Q: What does r2SCAN give for TaMo2Cr (space group F-43m)?
A: The magnetization M is 0.05 μB/atom.